Simulation summary

Sc2Ti2O7 in C2/m, monoclinic by r2SCAN -> magnetic moment per atom 0.00 μ_B/atom
AlTiTaO6 in P-42_1m, tetragonal by r2SCAN -> magnetic moment per atom 0.00 μ_B/atom